Computed values

According to r²SCAN, a Zn atom (bonded to 4 O; 3.81 Å from the defect) at interstitial H (charge -1; as H on metal; nearest metals Ga at 1.6 Å, Ga at 2.0 Å, In at 2.6 Å, Zn at 3.5 Å and Zn at 3.5 Å) in amorphous InGaZnO4 (cooled at 270 K/ps) (remark: not checked against measurements; a learned potential made the glass; usually not the lowest form at this charge; without the cell's charged background, about 0.2 eV higher per unit of positive charge; with the core hole its sign may differ) has an initial-state Zn 1s binding-energy shift (relative to its element's mean in the defect-free film) of -0.19 eV and an initial-state Zn 1s binding-energy shift (relative to the same atom without the defect) of -0.32 eV.

At the r²SCAN level, a Zn atom (bonded to 5 O; 3.93 Å from the defect) at an O vacancy (charge 0; the missing O was bonded to 2 Ga and 2 Zn; nearest metals Ga at 1.4 Å, Ga at 1.6 Å, Zn at 2.1 Å, Zn at 2.5 Å and Zn at 3.3 Å) in amorphous multicomponent oxide with In, Ga and Zn cations in a mole ratio of 1:3:6 (remark: not checked against measurements; a learned potential made the glass; with the core hole its sign may differ) shows an initial-state Zn 1s binding-energy shift (relative to its element's mean in the defect-free film) of -0.71 eV and an initial-state Zn 1s binding-energy shift (relative to the same atom without the defect) of -0.14 eV.

At the r²SCAN level, a Zn atom (bonded to 4 O; 3.73 Å from the defect) at an O vacancy (charge 0; the missing O was bonded to 2 Ga and 1 Zn; nearest metals Ga at 1.4 Å, Ga at 1.6 Å, Zn at 1.7 Å, Zn at 3.3 Å and Zn at 3.4 Å) in amorphous GaZnO_x (Ga/Zn = 1/5) (remark: not checked against measurements; a learned potential made the glass; with the core hole its sign may differ) shows an initial-state Zn 1s binding-energy shift (relative to its element's mean in the defect-free film) of -0.25 eV and an initial-state Zn 1s binding-energy shift (relative to the same atom without the defect) of 0.01 eV.

At the r²SCAN level, a Zn atom (bonded to 4 O; 3.44 Å from the defect) at an O vacancy holding one H (charge -1; as H on metal; the missing O was bonded to 4 Zn; nearest metals Zn at 1.9 Å, Zn at 2.1 Å, Zn at 2.1 Å, Zn at 2.8 Å and Zn at 3.0 Å) in amorphous multicomponent oxide with In, Ga and Zn cations in a mole ratio of 1:1:4 (remark: not checked against measurements; a learned potential made the glass; it may ionize in a larger cell; metals trap two of the electrons, and in HSE06 such forms are almost never as stable as charge +1; without the cell's charged background, about 0.2 eV higher per unit of positive charge; with the core hole its sign may differ) shows an initial-state Zn 1s binding-energy shift (relative to its element's mean in the defect-free film) of -0.33 eV and an initial-state Zn 1s binding-energy shift (relative to the same atom without the defect) of 0.02 eV.

At the r²SCAN level, a Zn atom (bonded to 3 O; to 4 O without the defect; 2.43 Å from the defect) at an O vacancy (charge +2; the missing O was bonded to 4 Zn; nearest metals Zn at 2.4 Å, Zn at 2.5 Å, Zn at 2.5 Å, Zn at 2.6 Å and Zn at 2.8 Å) in amorphous In-Zn oxide (In:Zn = 1:3) (remark: not checked against measurements; a learned potential made the glass; without the cell's charged background, about 0.2 eV higher per unit of positive charge; with the core hole its sign may differ) shows an initial-state Zn 1s binding-energy shift (relative to its element's mean in the defect-free film) of 0.77 eV and an initial-state Zn 1s binding-energy shift (relative to the same atom without the defect) of 0.88 eV.

At the r²SCAN level, a Zn atom (bonded to 4 O; 3.96 Å from the defect) at interstitial H (charge -1; as a hydroxyl; nearest metals Zn at 2.3 Å, Ga at 2.3 Å, Ga at 2.5 Å, Ga at 3.2 Å and Zn at 3.3 Å) in amorphous GaZnO_x (Ga/Zn = 1/1) (remark: not checked against measurements; a learned potential made the glass; it may ionize in a larger cell; metals trap two of the electrons, and in HSE06 such forms are almost never as stable as charge +1; includes a lasting rearrangement of the glass; without the cell's charged background, about 0.2 eV higher per unit of positive charge; with the core hole its sign may differ) shows an initial-state Zn 1s binding-energy shift (relative to its element's mean in the defect-free film) of 0.07 eV and an initial-state Zn 1s binding-energy shift (relative to the same atom without the defect) of -0.23 eV.

At the r²SCAN level, a Zn atom (bonded to 4 O; 3.64 Å from the defect) at interstitial H (charge -1; as H on metal; nearest metals Zn at 1.7 Å, In at 2.0 Å, In at 3.0 Å, Zn at 3.1 Å and In at 3.5 Å) in amorphous multicomponent oxide with In, Ga and Zn cations in a mole ratio of 5:1:3 (remark: not checked against measurements; a learned potential made the glass; usually not the lowest form at this charge; without the cell's charged background, about 0.2 eV higher per unit of positive charge; with the core hole its sign may differ) shows an initial-state Zn 1s binding-energy shift (relative to its element's mean in the defect-free film) of 0.08 eV and an initial-state Zn 1s binding-energy shift (relative to the same atom without the defect) of 0.05 eV.

At the r²SCAN level, a Zn atom (bonded to 3 O; 2.62 Å from the defect) at interstitial H (charge -1; as a hydroxyl; nearest metals Zn at 2.6 Å, In at 2.6 Å, In at 2.7 Å, Ga at 2.8 Å and Ga at 3.1 Å) in amorphous In-Ga-Zn oxide (In:Ga:Zn = 4:2:3) (remark: not checked against measurements; a learned potential made the glass; it may ionize in a larger cell; metals trap two of the electrons, and in HSE06 such forms are almost never as stable as charge +1; without the cell's charged background, about 0.2 eV higher per unit of positive charge; with the core hole its sign may differ) shows an initial-state Zn 1s binding-energy shift (relative to its element's mean in the defect-free film) of 0.59 eV and an initial-state Zn 1s binding-energy shift (relative to the same atom without the defect) of -0.12 eV.